Simulation summary

[r2SCAN] InGaZnO4 (amorphous, low density, 5.53 g/cm³), Zn atom (bonded to 3 O; 3.16 Å from the defect) at an O vacancy holding one H (charge +1; as H on metal; the missing O was bonded to 1 Ga and 3 Zn; nearest metals Ga at 1.9 Å, Zn at 2.1 Å, Zn at 2.7 Å, Zn at 3.3 Å and Zn at 3.4 Å) (remark: such values missed their lab check; a learned potential made the glass): ⁶⁷Zn quadrupole coupling constant (C_Q) = 46.8 MHz, EFG tensor asymmetry = 0.80